First-principles data

Crystal & Symmetry & Method & Result \\
\hline
HgZn$_{2}$BeTe$_{4}$ & P$\bar{4}$2m, no. 111 & GGA-PBEsol & elastic constant C13 39.91 GPa; elastic constant C33 69.90 GPa; elastic constant C44 30.19 GPa; Poisson's ratio (Hill average) 0.301; longitudinal speed of sound in a polycrystal 3.573 km/s; transverse speed of sound in a polycrystal 1.907 km/s \\
AgZn2GaTe4 & I-42m & GGA-PBEsol & elastic constant C13 40.73 GPa; elastic constant C33 66.50 GPa; elastic constant C44 28.44 GPa; Poisson's ratio (Hill average) 0.314; longitudinal speed of sound in a polycrystal 3.635 km/s; transverse speed of sound in a polycrystal 1.893 km/s \\
Y$_{3}$La & P$\bar{6}$m2, no. 187 & GGA-PBEsol & elastic constant C13 23.81 GPa; elastic constant C33 72.44 GPa; elastic constant C44 17.94 GPa; Drude plasma energy (mean over directions) 3.089 eV; Drude plasma energy (in the basal plane) 2.961 eV; Drude plasma energy (along c) 3.332 eV \\
PdNi$_{3}$Fe$_{2}$ & P4/mmm, no. 123 & r²SCAN & elastic constant C13 164.6 GPa; elastic constant C33 268.1 GPa; elastic constant C44 103.3 GPa; largest spin moment on one atom 3.021 μB; Poisson's ratio (Hill average) 0.333; longitudinal speed of sound in a polycrystal 5.622 km/s \\